DFT results

Compound & Space group & Case & Theory & Remark & Result \\
\hline
zirconium silicide ZrSi$_{2}$ & Cmcm & bound F–vacancy pair, with the vacancy on the Zr site,, F next to 1 Si, host Si displaced off the lattice sites, including the vacancy's formation, F taken from HF with release of H2, removed Zr referred to the pure element & RPBE on rescaled r²SCAN geometries & not checked against measurements & heat of solution without zero-point correction 4.41 eV; solution energy E$_{sol}$ with r²SCAN ZPE 4.36 eV \\
the reaction HI* → H* + I* on Ir(111) precovered with 1.9 (Cp) per nm² & - & 1.61 nm² cell & optB88-vdW//rev-vdW-DF2 & not checked against measurements; the layer rearranges into a lower form than its reference; the layer has a lower arrangement that the search missed & reaction energy with each species adsorbed separately -1.72 eV \\
CHCHN* dissociation to C$_{2}$H$_{2}$* + N* on the CoSi$_{2}$(110) surface exposing both Co and Si & - & - & harmonic transition-state theory on optB88-vdW//rev-vdW-DF2 & the same calculation in rev-vdW-DF2 missed its lab check on barriers & log10 of the forward rate constant in s⁻¹ at 200 °C -1.5; log10 of the forward rate constant in s⁻¹ at 300 °C 1.1; log10 of the forward rate constant in s⁻¹ at 400 °C 2.9; 300 °C reverse rate constant per site at unit coverages, log10(k/s⁻¹) 4.0 \\
molybdenum carbide Mo$_{2}$C & Pbcn & Mg interstitial defect & r²SCAN & not checked against measurements & heat of solution of Mg from bulk magnesium 5.66 eV \\
magnesium cadmium telluride Mg$_{3}$CdTe$_{4}$ & P-43m & Cl interstitial defect, an ordered alloy & HSE & the guest may have taken a host atom's site & Cl–Mg nearest-neighbour bond length for charge +1 2.48 Å \\
Si$_{4}$O$_{5}$N$_{2}$-on-silicon system with (001) substrate orientation & - & Si dangling bond (backed by three Si, a centre of the Pb family) with added OH (charge 0; 0.7 Å into the Si from the interface; nearest its centre are O at 0.5 Å, H at 1.0 Å and Si at 1.3 Å) in a stack & PBEsol on HSE06 geometries & atoms' shifts narrowly missed their lab check; one small model of the interface & defect-induced Si 2p BE shift in the initial-state approximation (one atom, 3.5 Å from the defect center) 0.11 eV; defect-induced Si 2p core-level binding energy shift (initial-state approximation, mean of 2 atoms at 3.6 Å from the defect centre) 0.00 eV; defect-induced Si 2p BE shift in the initial-state approximation (one atom, 3.7 Å from the defect center) 0.02 eV; initial-state ΔBE(N 1s) due to the defect (single atom, lower ΔBE of 2 site types 4.0 Å from defect center) 0.01 eV; defect-induced ΔE$_{B}$(N 1s) (initial state, one atom 4.0 Å from the defect center, higher of 2 distinct values there) 0.09 eV; defect-induced Si 2p BE shift in the initial-state approximation (one atom, 4.2 Å from the defect center) 0.02 eV \\
beta-Si3N4 & P63/m & P on N's site, 6h N site, charge -2, P relaxed off the site, no free-carrier scattering, 1e20 defects/cm³, averaged over directions & r²SCAN + T-matrix and Boltzmann transport & this method missed its lab check on dopants that give free carriers; this method makes the pure crystal's conductivity far too high & LTC at 300 K with the defect modelled solely by its mass difference ΔM 166 W/m·K \\
amorphous In2O3 & - & In atom (bonded to 5 O at 2.07 to 2.20 Å) (the lower in coupling of 2 such), defect-free, quenched sample 6 & r²SCAN with semicore states & such values missed their lab check, which had only other elements; a learned potential made the glass & QCC C_Q for In-115 -242 MHz \\
organosilicate glass (SiCOH) with CH2 as a quarter of its bridges (modelled as Si32C16O48H32) & - & reaction Si-C + H2S → Si-SH + H-C of one molecule with one Si-C bond, mean over 3 typical bonds & r²SCAN on r²SCAN+rVV10 geometries & the same calculation in r2SCAN+rVV10 missed its lab check on reaction energies; the glass is a bond-switching model & energy of the product minus that of the free molecule plus the empty glass 0.83 eV \\
t-phase HfO$_{2}$ (space group P42/nmc) with 6.25 cation% Al and 6.25 cation% Nb & - & clamped to the polar phase's (001) plane at +2% biaxial strain, in its own lowest orientation, one quasi-random Hf28Al2Nb2O64 cell & r²SCAN & the same calculation in r2SCAN+rVV10 missed its lab check; the tetragonal cell is distorted, and is tetragonal only on average & E$_{rel}$ (reference: monoclinic film) 89.5 meV per formula unit \\
amorphous In-Zn oxide (In:Zn = 1:1) & - & In atom (bonded to 5 O; 3.43 Å from the defect) at an O vacancy with one H 2.3 Å away (charge -1; as H on metal; the missing O was bonded to 1 In and 3 Zn; the metals nearest to the vacant site are In at 1.5 Å, Zn at 1.7 Å, Zn at 1.9 Å, Zn at 2.4 Å and Zn at 3.4 Å) & r²SCAN & not checked against measurements; a learned potential made the glass; it may ionize in a larger cell; metals trap two of the electrons, and in HSE06 such forms are almost never as stable as charge +1; without the cell's charged background, about 0.2 eV higher per unit of positive charge; with the core hole its sign may differ & initial-state In 1s core-level binding energy shift relative to the In average in the defect-free film 0.18 eV; In 1s binding energy shift without final-state effects, relative to the same atom in the absence of the defect -0.13 eV \\
the reaction PF3* → PF2* + F* on Si-terminated Mo5Si3(110) & - & - & rev-vdW-DF2 & this method missed its lab check & forward activation barrier from the adsorbed reactant 0.84 eV; E$_{TS}$ − E(gas-phase reactant) -0.39 eV \\
pristine TiN(100) & - & one impact of a neutral 50 eV Ar atom, incident at 55° from the normal, on a line that passes 1.89 Å from N at the top and 1.72 Å from Ti 0.2 Å below the top, slab at 0 K & r²SCAN molecular dynamics & not checked against measurements; one trajectory, not a mean & number of ruptured substrate bonds in the final configuration 0.00 \\
MoSi2 & I4/mmm & B migration by the interstitial mechanism, at the highest saddle for diffusion along [001], B next to 6 Si and 2 Mo & r²SCAN & - & ħω of B (softer of two modes perpendicular to the path, fixed host) 85 meV; vibrational quantum of B for the higher of two modes orthogonal to the reaction coordinate (rigid host) 91 meV \\
bare Rh(111) & - & F atom (bonded to S, and to Rh of the surface; one of 2 alike) of intact adsorbed SF4, coverage 1.01 per nm² & PBEsol ΔSCF on r²SCAN+rVV10 geometries & not checked against measurements & E$_{B}$(F 1s) plus adsorbate-free surface work function, minus E$_{B}$ of F bonded to S in gaseous SF$_{4}$ (F–S 1.66 Å) -3.58 eV \\
amorphous 2:1:1 indium-gallium-zinc oxide & - & Ga atom (bonded to 4 O; 3.95 Å from the defect) at an O vacancy with one H 2.6 Å away (charge -1; as H on metal; the missing O was bonded to 2 In and 2 Zn; the metals nearest to the vacant site are Zn at 1.6 Å, In at 1.9 Å, In at 2.1 Å, Zn at 2.5 Å and Zn at 3.5 Å) & LAK on r²SCAN geometries & such values missed their lab check; a learned potential made the glass; metals trap two of the electrons, and in HSE06 such forms are almost never as stable as charge +1 & ⁷¹Ga quadrupole coupling constant (C_Q) 17.6 MHz \\